DFT results

At the r2SCAN+rVV10 level, Al₂As₂CaGe₂ (R-3m) shows a density of 4.06 g/cm³ and a cohesive energy of 4.04 eV/atom. According to vdW-DF-cx, mitrofanovite Pt₃Te₄ has a net moment of 0.00 μB per atom. At the r2SCAN level, the (310) GeO₅Sc₂ surface (C2/c) shows a surface energy of 1.15 J/m². According to r2SCAN, SrRhO3 (Pnma) has a net moment of 0.20 μB per atom. According to r2SCAN+rVV10, the (103) Br₅Sn₂Tl surface (I4/mcm) has a surface energy of 0.22 J/m². At the r2SCAN level, Mg₆NaS₈Tl (Fm-3m) (carriers: electrons, per-atom: 0.05) shows a superconducting temperature with 0.05 electrons per atom in r2SCAN of 4.5 K, a superconducting temperature by anisotropic theory with 0.05 electrons per atom in r2SCAN of 4.5 K, an electron-phonon coupling λ with 0.05 electrons per atom in r2SCAN of 0.61 and a logarithmic mean energy of the phonons that couple with 0.05 electrons per atom in r2SCAN of 16.5 meV. At the rev-vdW-DF2 level, Nb₂S (P4/nmm) shows an energy of formation of -0.71 eV per atom. According to r2SCAN, SSn₂Te (Pmn2₁) has a Fröhlich coupling α of the electrons of 0.44, a binding of the electrons' large polaron of 10.2 meV, a mass of the electrons' large polaron of 0.326 mₑ, a Fröhlich coupling α of the holes of 0.41, a binding of the holes' large polaron of 9.5 meV and a mass of the holes' large polaron of 0.246 mₑ. At the r2SCAN level, BBeNd₂O₂ (Immm) shows a bulk modulus of 114 GPa. At the PBEsol level, O₃TaTl (Pm-3m) shows a net moment of 0.00 μB per atom. According to r2SCAN, GaPd₂ (Pnma) has a phonon-limited resistivity at 300 K along the best direction in r2SCAN of 12.87 μΩ cm, a ratio of the highest to the lowest resistivity by direction in r2SCAN of 2.63, a phonon-limited resistivity at 77 K by Ziman's formula of 3.30 μΩ cm, a rise of the phonon-limited resistivity with temperature at 300 K in r2SCAN of 0.350 % per K, a Drude lifetime of the electrons at 300 K in r2SCAN of 12.1 fs and a plasma energy in r2SCAN of 4.86 eV. At the r2SCAN level, LiGaTi2O6 (R3) shows an electronic permittivity by r2SCAN of 5.14. According to PBEsol, NRhSc₂ (P4mm) has a calculated band gap of 0.00 eV. According to r2SCAN, BaO₂Sn (P2₁/c) has a net moment of 0.00 μB per atom. At the Boltzmann equation in r2SCAN level, AlTiSbO6 (P42nm) (temperature: 300) shows a mean lattice thermal conductivity at 300 K by the Boltzmann equation in r2SCAN of 15.33 W/(m K), a lattice thermal conductivity in its worst direction at 300 K by the Boltzmann equation in r2SCAN of 15.07 W/(m K), a ratio of the best direction's lattice thermal conductivity to the worst's at 300 K by the Boltzmann equation in r2SCAN of 1.05, a mean width of the phonons, as a share of their frequency, at 300 K by the Boltzmann equation in r2SCAN of 1.32 % and a share of the lattice thermal conductivity that is tunnelling between modes at 300 K by the Boltzmann equation in r2SCAN of 3.38 %. According to r2SCAN, GeTeTi (P4/nmm) has a density of 6.32 g/cm³, an energy above competing phases of 14 meV/atom, a cohesive energy of 4.23 eV/atom and a states at Fermi level of 0.30 per eV per atom.